Simulation summary

LiMg6V6O13 [R-3]; r2SCAN; volume: 9.4 Å³ per atom
Ti5Sn2O12 [P2_1/m]; r²SCAN+U+rVV10; density: 2.93 g/cm³; energy above competing phases: 118 meV/atom
MgGa2Al2O7 [P2_1/m]; r2SCAN; formation energy: -2.69 eV per atom
Hf2Nb3Si4 [Pnma]; r2SCAN; bulk modulus: 184 GPa
LiTeO3 [R3]; HSE06; computed least direct gap: 3.15 eV; computed band gap with spin-orbit coupling: 2.45 eV
Rh2FeGa [Fm-3m], (110) surface; RPBE; adsorption energy of H by RPBE: -0.47 eV
Ni25Si9 [P-3]; r2SCAN; mean energy of a set of vacancies: 0.62 eV
Zn4PSeSCl [Pmmn]; HSE06; net magnetic moment: 0.00 μB per atom